Computed values

r²SCAN+rVV10 run on Zn2AlAsO6 in R3 finished: density ρ = 5.71 g/cm3, energy relative to competing phases = 18 meV atom⁻¹, atomisation energy per atom = 4.76 eV per atom
r2SCAN meta-GGA run on LuYMn4 in F-43m finished: site magnetic moment (max.) = 3.82 μB, volume magnetization μ_0M = 0.00 T, abs((N_↑ − N_↓)/(N_↑ + N_↓)) at E_F = 0.00 %, min(E_non-FM) − E_FM = -278 meV per magnetic atom
r2SCAN meta-GGA run on Fe3Pd2Pt in Cmmm finished: modulus of elasticity in shear = 79 GPa, Young's modulus of elasticity = 209 GPa
r²SCAN+rVV10 run on Tm4ScOsTe4 in No. 8 (remark: 4f levels left out) finished: computed E_g = 0.0 eV
r2SCAN meta-GGA run on Nb5Pd in No. 65, no spin finished: average volume per atom = 17 Å³/atom
r2SCAN meta-GGA run on UNb3 in No. 225 finished: site magnetic moment (max.) = 1.20 μB, volume magnetization μ_0M = 0.00 T, abs((N_↑ − N_↓)/(N_↑ + N_↓)) at E_F = 0.00 %, min(E_non-FM) − E_FM = -35 meV per magnetic atom
r²SCAN+rVV10 run on Au2SnO4 in No. 7 finished: average volume per atom = 14 Å³/atom
r2SCAN meta-GGA run on Ru2BeO in No. 156 finished: average volume per atom = 10 Å³/atom
r2SCAN meta-GGA run on CsMnIrH6 in No. 14 finished: site magnetic moment (max.) = 3.81 μB, volume magnetization μ_0M = 0.00 T, min(E_non-FM) − E_FM = -98 meV per magnetic atom
r2SCAN meta-GGA run on CaRu2Se5 in No. 36 finished: average volume per atom = 20 Å³/atom
HSE06 hybrid DFT run on LiAlMo4O8 in F-43m finished: net spin moment = 0.0 μ_B/atom
r2SCAN meta-GGA run on PrZn3WN5 in No. 4 finished: average volume per atom = 15 Å³/atom